Computed values

| Crystal | Case | Theory | Ground-state partial charge on Hf from Bader analysis [e] | Hf Bader charge (core-hole state, incl. hole charge) [e] |
|---|---|---|---|---|
| bare monoclinic HfO2(-111) | surface Hf atom (bonded to 6 O, and to Cl of the adsorbate; 1.3 Å below the adsorbate-free surface's top heavy atom; one of 2 alike) beside intact adsorbed BCl3, coverage 0.76 per nm² | r2SCAN on r2SCAN+rVV10 geometries | 2.63 | 2.75 |